First-principles data

Task: estimate the WC result for Au2Co2Ti3Hf in Cm, No. 8 (pressurized to 10 GPa).
Answer: D(E) averaged from about 0.4 eV below to about 0.4 eV above EF 0.844 states/eV per atom